First-principles data

Crystal  Symmetry  Method  Remark  Result
AgCu2Al3In  Amm2  r²SCAN  -  density 6.435 g/cm³; mean distance to the nearest neighbour 2.668 Å; lattice constant a 4.029 Å; lattice constant b 4.026 Å; lattice constant c 27.41 Å; mean distance from Al to its 12 nearest neighbours 2.856 Å
trigonal Ti₂SnSe₆  P3̄1m, no. 162  r2SCAN+D3(BJ)  -  density 5.418 g/cm³; mean distance to the nearest neighbour 2.585 Å; lattice constant a 6.360 Å; lattice constant c 6.022 Å; mean distance from Ti to its 6 nearest neighbours 2.572 Å
orthorhombic VZr₂Hf₄Sb₂  Amm2, no. 38  PBEsol  -  density 10.62 g/cm³; mean distance to the nearest neighbour 2.815 Å; lattice constant a 3.647 Å; lattice constant b 13.31 Å; lattice constant c 7.670 Å; mean distance from Zr to its 2 nearest neighbours 2.618 Å
trigonal Cd₅ZnO₆  P31m, no. 157  r²SCAN  -  density 6.490 g/cm³; mean distance to the nearest neighbour 2.098 Å; lattice constant a 6.177 Å; lattice constant c 5.601 Å; mean distance from Zn to its 4 nearest neighbours 1.979 Å; mean distance from Cd to its 4 nearest neighbours 2.197 Å
orthorhombic Sc₅Sb₄S  Immm, no. 71  r²SCAN  -  density 5.146 g/cm³; mean distance to the nearest neighbour 2.844 Å; lattice constant a 4.046 Å; lattice constant b 5.798 Å; lattice constant c 20.46 Å; mean distance from Sb to its 6 nearest neighbours 2.911 Å
monoclinic Mg₂SeS₅  C2/c, no. 15  r²SCAN  -  density 2.895 g/cm³; mean distance to the nearest neighbour 2.338 Å; lattice constant a 12.12 Å; lattice constant b 6.460 Å; lattice constant c 8.662 Å; β of the conventional cell 103.1 °
tetragonal Mo₂VNbF₁₂  I4/mmm, no. 139  r²SCAN  not the ground state; doubtful: two programs disagree under PBEsol  density 3.476 g/cm³; mean distance to the nearest neighbour 2.014 Å; mean distance from V to its 6 nearest neighbours 2.053 Å
tetragonal NiCoFe₆  P4/mmm, no. 123  PBEsol  -  density 8.508 g/cm³; mean distance to the nearest neighbour 2.426 Å; mean distance from Co to its 8 nearest neighbours 2.422 Å; mean distance from Ni to its 8 nearest neighbours 2.438 Å
monoclinic AuIrRhRuMg₄  P2/m, no. 10  r²SCAN  -  density 9.416 g/cm³; mean distance to the nearest neighbour 2.662 Å; lattice constant a 7.655 Å; lattice constant b 4.413 Å; lattice constant c 7.658 Å; β of the conventional cell 109.7 °
monoclinic BaLi₂SiSTe₂Se  Cm, no. 8  PBEsol  -  density 4.318 g/cm³; mean distance to the nearest neighbour 2.507 Å; lattice constant a 8.324 Å; lattice constant b 10.51 Å; lattice constant c 6.344 Å; β of the conventional cell 130.9 °
Lu2ScCuO6  P-1  HSE06  -  density 7.755 g/cm³; mean distance to the nearest neighbour 1.996 Å; lattice constant a 3.370 Å; lattice constant b 5.259 Å; lattice constant c 6.837 Å; mean distance from Lu to its 6 nearest neighbours 2.261 Å
tetragonal Co₂IrV₂  P4/mbm, no. 127  r²SCAN  -  density 11.38 g/cm³; mean distance to the nearest neighbour 2.365 Å; lattice constant a 6.582 Å; lattice constant c 2.776 Å; mean distance from V to its 6 nearest neighbours 2.400 Å
La4HF3Cl8  Imm2  HSE06+D3  -  density 3.846 g/cm³; mean distance to the nearest neighbour 2.659 Å; lattice constant a 4.125 Å; lattice constant b 26.20 Å; lattice constant c 7.169 Å; mean distance from H to its 3 nearest neighbours 2.368 Å
orthorhombic Sc₄TeSe₃Cl₄  Fmm2, no. 42  HSE06+D3  -  density 3.610 g/cm³; mean distance to the nearest neighbour 2.580 Å; lattice constant a 7.553 Å; lattice constant b 10.95 Å; lattice constant c 15.26 Å; mean distance from Se to its 4 nearest neighbours 2.710 Å
monoclinic InTlK₄Cl₆  C2/m, no. 12  HSE06  -  density 2.912 g/cm³; mean distance to the nearest neighbour 3.171 Å; lattice constant a 7.821 Å; lattice constant b 13.61 Å; lattice constant c 7.822 Å; β of the conventional cell 109.4 °
monoclinic Sb₂Te₂Se  Cm, no. 8  r2SCAN+D3(BJ)  -  density 6.189 g/cm³; mean distance to the nearest neighbour 2.931 Å; lattice constant a 20.57 Å; lattice constant b 4.196 Å; lattice constant c 7.235 Å; β of the conventional cell 96.70 °